1. monoclinic Sc₅SiSe₂S₂ [C2/m]: r²SCAN mean atomic volume 19.4 Å³ per atom